* clean Ru(0001) surface, reaction CoCp2 → C10H9Co* + H* (by C-H scission; CoCp2 = bis(cyclopentadienyl)cobalt) at a full inhibitor layer of aniline (bound by aniline → C6H6N* + ½ H2; 1.9 per nm²), A = 1.57 nm² per cell: r²SCAN+rVV10 (remark: not checked against measurements) transition-state energy relative to the separated reactants -0.78 eV, surface reaction barrier starting from the adsorbed state 0.22 eV, ΔE‡ shift of the TS level by the inhibitor (inhibited − uninhibited, best site on each) 0.83 eV, energy of the adsorbed products relative to the separated reactants -1.69 eV
* bare (100) face of TiN, reaction [C3H4F3S]* + Ru(tmm)(CO)3 → [C3H4F3S]Ru(tmm)(CO)2* + CO (Ru(tmm)(CO)3 = tricarbonyl(trimethylenemethane)ruthenium) at a full inhibitor layer of CF3C2H4SH (bound by CF3C2H4SH → C3H4SF3* + ½ H2; 5.6 per nm²), less one molecule per cell,, 1.78 nm² slab cell, gas phase at 10 Pa: transition-state theory on r²SCAN+rVV10 (remark: not checked against measurements; from a constrained structure, not a true saddle; its electronic state is in doubt; with estimated vibrations) lg(A/s⁻¹) for the forward reaction of the adsorbed reactant, T = 250 °C 11.3, common logarithm of the forward reaction rate coefficient (per second, from the adsorbed state) at 250 °C -32.5
* model native oxide of Mo: a-MoO3, 4.1 OH nm⁻², reaction [C2H5O]* + HfCl4 → Cl* + [C2H5O]HfCl3 at a full inhibitor layer of ethanol (bound by EtOH + OH* → C2H5O* + H2O; 3.4 per nm²), A = 1.46 nm² per cell: HSE06-D3(BJ)//r²SCAN+rVV10 (remark: not checked against measurements; one patch of a glass that a learned potential made) energy of the adsorbed products relative to the separated reactants -1.01 eV, ΔE, separated reactants → separated products 0.01 eV
* hydroxylated monoclinic HfO2(-111) surface with 2.3 terminal and 2.3 bridging OH groups per nm², HfCl4 adsorbed on a full inhibitor layer of butanethiol (bound by BuSH + OH* → C4H9S* + H2O; 3.8 per nm²), 1.31 nm² slab cell, gas phase at 10 Pa: transition-state theory on optB88-vdW//r²SCAN+rVV10 (remark: not checked against measurements; it binds more strongly between the inhibitors; rates may be too high at low temperature; with estimated vibrations) log10(equilibrium coverage) of the molecularly adsorbed species at 250 °C, as a fraction of sites and with reactions neglected -4.7
* bare W(110), tris(dimethylamino)silane adsorbed on a full inhibitor layer of aniline (bound by aniline → C6H6N* + ½ H2; 2.7 per nm²), 1.48 nm² cell: transition-state theory on rev-vdW-DF2//r²SCAN+rVV10 (remark: not checked against measurements; with estimated vibrations) Arrhenius activation energy Ea,des for desorption of the intact molecule, T = 250 °C 0.62 eV, log10[k_des,mol (s⁻¹)] at 150 °C 11.0, log10[k_des,mol (s⁻¹)] at 250 °C 12.4
* clean Mo(110) surface, reaction MoO2Cl2 → MoO2Cl* + Cl* at a full inhibitor layer of (dimethylamino)dimethyl(octyl)silane (bound by SiMe2(nOct)(NMe2) → SiC12H28N* + ½ H2; 2.6 per nm²), A = 1.54 nm² per cell: r²SCAN+rVV10 (remark: not checked against measurements; other bonds change too; the inhibitors move aside, over an unknown barrier) energy of the adsorbed products relative to the separated reactants -3.76 eV
* clean Cu(111) surface, reaction RuO4 → RuO3* + O* at a full inhibitor layer of octylphosphonic acid (bound by OctPO3H2 → PC8H18O3* + ½ H2; 5.4 per nm²), A = 1.48 nm² per cell: r²SCAN+rVV10 (remark: the inhibitors move aside, over an unknown barrier) dTS(Ru–O), reacting atoms 2.63 Å, dTS(Ru–Cu), reacting atoms 2.67 Å, dTS(O–Cu), reacting atoms 1.99 Å
* OH/NH-covered β-Si3N4(0001), with 6.0 OH nm⁻² and 6.0 NH nm⁻², reaction O-H* + Si(nPr)(OMe)3 → O-Si(nPr)(OMe)2* + MeOH (Si(nPr)(OMe)3 = trimethoxy(propyl)silane), A = 1.50 nm² per cell: ωB97M-V//r²SCAN+rVV10 (remark: not checked against measurements; the slab has a lower form) energy of the adsorbed products relative to the separated reactants -0.91 eV, ΔE, separated reactants → separated products -0.82 eV, E_des of the gaseous product 0.10 eV
* OH-terminated α-cristobalite SiO2(101) (single silanols, 4.9 OH/nm²), reaction O-H* + Hf(MeCp)2Me(OMe) → O-Hf(MeCp)2(OMe)* + CH4 (Hf(MeCp)2Me(OMe) = methoxo(methyl)bis(methylcyclopentadienyl)hafnium), A = 1.63 nm² per cell: rev-vdW-DF2//r²SCAN+rVV10 (remark: r2SCAN+rVV10 missed its lab check on barriers) surface reaction barrier starting from the adsorbed state 0.91 eV, transition-state energy relative to the separated reactants -0.09 eV
* amorphous WO3 with 4.1 OH per nm² (a model of tungsten's native oxide), reaction C2H5O* + H2 → EtOH + H* at a full inhibitor layer of ethanol (bound by EtOH + OH* → C2H5O* + H2O; 3.4 per nm²), 1.46 nm² cell, gas at 10 Pa: transition-state theory on ωB97M-V//r²SCAN+rVV10 (remark: r2SCAN+rVV10 missed its lab check on layers' densities and losses; one patch of a glass that a learned potential made) Arrhenius Ea of the reaction from the adsorbed state at 250 °C 2.15 eV, common logarithm of the forward reaction rate coefficient (per second, from the adsorbed state) at 250 °C -10.4, base-10 logarithm of the reverse rate coefficient in s⁻¹ at 250 °C 3.5, log10 of the reaction probability at 250 °C -22.8
* Si(100)-(2×1), with one H on each dimer atom, carrying the product of Si-H* + MoO2Cl2 → Si-MoO2Cl* + HCl (with one of its O inserted into a bond of the surface), reaction MoOCl(μ-O)* + H2 → MoHO(μ-O)* + HCl, A = 1.18 nm² per cell: HSE06-D3(BJ)//r²SCAN+rVV10 (remark: not checked against measurements; a barrierless path may exist; a lower path may exist; a spin crossing wasn't calculated; a structure isn't fully relaxed; the precursor's own reaction is doubtful) transition-state energy relative to the separated reactants 1.08 eV
* Al2O3 (amorphous, bare surface), reaction Ru(dmbd)(CO)3 → RuC9H10O3* (in which its C bonds to the surface's O; Ru(dmbd)(CO)3 = tricarbonyl(2,3-dimethylbutadiene)ruthenium), A = 1.11 nm² per cell: ωB97M-V//r²SCAN+rVV10 (remark: not checked against measurements; one patch of a glass that a learned potential made) energy of the adsorbed products relative to the separated reactants -1.36 eV
* OH-covered wurtzite CoO(0001) (5.7 bridging OH/nm²) as a model for the native oxide on Co, reaction O-H* + HfCp2Me2 → O-Hf(C5H5)Me2* + CpH (HfCp2Me2 = bis(cyclopentadienyl)dimethylhafnium), A = 1.40 nm² per cell: rev-vdW-DF2//r²SCAN+rVV10 (remark: not checked against measurements; this method nearly closes the oxide's gap) energy of the adsorbed products relative to the separated reactants -0.90 eV, ΔE, separated reactants → separated products -0.57 eV, E_des of the gaseous product 0.33 eV
* GaN(0001) with every outermost Ga atom capped, 75% by OH and 25% by H2O, reaction O-H* + HfCl4 → O-HfCl3* + HCl, 1.05 nm² slab cell, gas phase at 10 Pa: transition-state theory on HSE06-D3(BJ)//r²SCAN+rVV10 (remark: r2SCAN+rVV10 missed its lab check on sticking probabilities; a lower path may exist; other bonds change too; the polar slab has an unscreened field; the slab has a lower form) base-10 logarithm of the reverse rate coefficient in s⁻¹ at 250 °C 7.8, log10 of the reaction probability at 250 °C 0.0
* Ge(100)-(2×1), with one H on each dimer atom, reaction Ge-H* + AsH3 → Ge-AsH2* + H2, 1.28 nm² cell, gas at 10 Pa: transition-state theory on optB88-vdW//r²SCAN+rVV10 (remark: r2SCAN+rVV10 missed its lab check on sticking probabilities; a lower path may exist) Arrhenius Ea of the reaction from the adsorbed state at 250 °C 1.58 eV, common logarithm of the forward reaction rate coefficient (per second, from the adsorbed state) at 250 °C -3.0, base-10 logarithm of the reverse rate coefficient in s⁻¹ at 250 °C -8.5, log10 of the reaction probability at 250 °C -16.0
* clean Co(0001) surface, reaction CoCp(CO)2 → C7H4CoO2* + H* (by C-H scission; CoCp(CO)2 = dicarbonyl(cyclopentadienyl)cobalt), 0.84 nm² slab cell, gas phase at 10 Pa: transition-state theory on r²SCAN+rVV10 (remark: this method missed its lab check on sticking probabilities; other bonds change too; with estimated vibrations) base-10 logarithm of the reverse rate coefficient in s⁻¹ at 250 °C 5.6